Calculated properties

L10 CoPt in P4/mmm, (110) surface, 5.7 Å film
functional: GGA-PBE
electron work function: 5.07 eV